Simulation summary

Calculations on an isolated system of one neutral gold atom and one neutral thallium atom (lowest electronic state found, relative to the separated-atom limit) with scalar-relativistic PBE0 (remark: not checked against measurements) yield an interaction energy at a separation of 1 Å of 391.0 eV and an interaction energy at a separation of 1.1 Å of 252.0 eV.
Calculations on an O atom (bonded to 1 In and 2 Zn; 3.72 Å from the defect) at an O vacancy (charge +2; the missing O was bonded to 2 In and 1 Ga; nearest metals In at 2.2 Å, Ga at 2.5 Å, Zn at 3.2 Å, Zn at 3.3 Å and In at 3.3 Å) in amorphous In-Ga-Zn oxide (In:Ga:Zn = 5:1:6) with r2SCAN (remark: such values missed their lab check; a learned potential made the glass; includes a lasting rearrangement of the glass) yield an oxygen-17 quadrupolar coupling C_Q of 4.44 MHz and an electric-field-gradient (EFG) asymmetry η of 0.32.
Calculations on rutile-type TiO2 with 2 substitutional Sc on the Ti sublattice and 1 vacancy on the O sublattice per 8-formula-unit cell ((101) epilayer commensurately strained on RuO2, most stable atomic arrangement identified, sp. gr. P1, crystallographic axes of ideal rutile) with PBEsol on r2SCAN+rVV10 geometries (remark: this method missed its lab check) yield an optical dielectric constant along the a axis of 5.99, an ε^∞_bb of 5.80 and a high-frequency dielectric constant along c of 6.48.
With PBEsol on HSE06 geometries, we obtain for a P_Si-C_Si pair in beta-silicon nitride (charge 0, spin 1/2, about C1 symmetry, nucleus: N with 1 P at 1.54 Å and 1 Si at 1.66 Å, 2.51 Å from the atom with the most spin) an a_iso(¹⁴N) of 14.2 MHz, a nitrogen-14 anisotropic hyperfine parameter (A∥ − a)/2 of 1.15 MHz, a CQ(¹⁴N) of 1.95 MHz and a Voronoi spin population of the atom of 0.029 electrons.